First-principles data

- InGaZnO4 quenched into the amorphous state at 270 K ps⁻¹, O atom (bonded to 1 In and 2 Ga; 3.32 Å from the defect) at an O vacancy (charge +2; the missing O was bonded to 3 In; nearest metals In at 2.3 Å, In at 2.5 Å, In at 2.7 Å, In at 3.2 Å and Ga at 3.5 Å): DFT (r2SCAN) (remark: not checked against measurements; a learned potential made the glass; without the cell's charged background, about 0.2 eV higher per unit of positive charge; with the core hole its sign may differ) O 1s BE shift (initial state only) vs. mean O BE of the defect-free film 0.20 eV, O 1s BE shift (initial state only, same atom, defective minus pristine) 0.14 eV